Simulation summary

r2SCAN run on h-BN, hydrogen interstitial (Hᵢ), +1 charge state, lattice parameters fixed at experimental values (remark: such values missed their lab check, which had only other elements) finished: initial-state B 1s binding-energy shift from the perfect crystal (mean over 3 atoms 2.0 Å from the defect's centre) = 1.78 eV, initial-state B 1s binding-energy shift from the perfect crystal (one atom 2.1 Å from the defect's centre) = 0.80 eV, initial-state B 1s binding-energy shift from the perfect crystal (one atom 3.2 Å from the defect's centre) = 1.12 eV